DFT results

Q: What does r2SCAN+rVV10 give for RbSnAs (P63mc)?
A: The crystal density is 4.68 g/cm3, the ΔE vs. competing phases is -26 meV/atom and the cohesive energy E_c is 2.94 eV per atom.

Q: What does r2SCAN+U give for PbFeF₅ (#15)?
A: The maximum magnetic moment on an individual atom is 4.04 μ_B, the magnetization is 0.00 T and the energy of the lowest non-ferromagnetic order relative to the ferromagnetic state is -42 meV per magnetic atom.

Q: What does r2SCAN meta-GGA give for Li3AsF6 (Fmm2)?
A: The crystal density is 3.07 g/cm3 and the ΔE vs. competing phases is 42 meV/atom.

Task: estimate the r2SCAN meta-GGA result for Sc₂FeCoC₂ (#132).
Answer: cell volume per atom 13 Å3/atom

Q: What does r2SCAN meta-GGA give for Lu₇P₃S₆ (#162)?
A: The shear elastic modulus is 49 GPa and the Young's modulus of elasticity is 117 GPa.

Q: What does r2SCAN meta-GGA give for Ag₂NiSnS₄ (#121)?
A: The cell volume per atom is 22 Å3/atom.

Task: estimate the r2SCAN+U result for KFe₃SiO₇ (#143).
Answer: cell volume per atom 13 Å3/atom

Q: What does r2SCAN+rVV10 give for ordered Ba₀.₅Sr₀.₅Cl₂ (#26)?
A: The total magnetic moment per atom is 0.0 μ_B/atom.

Q: What does GGA-PBE give for Mo₂SF (#187)?
A: The crystal density is 6.90 g/cm3, the ΔE vs. competing phases is 467 meV/atom, the cohesive energy E_c is 4.82 eV per atom and the N(E_F) is 0.95 per eV per atom.

Task: estimate the r2SCAN+rVV10 result for SnPO₄ (#5).
Answer: bulk modulus B_0 38 GPa

Q: What does r2SCAN meta-GGA give for Tl3Fe5O9 (P-1)?
A: The cell volume per atom is 13 Å3/atom.

Q: What does r2SCAN meta-GGA give for TiVO4 (Pmn21)?
A: The cell volume per atom is 10 Å3/atom.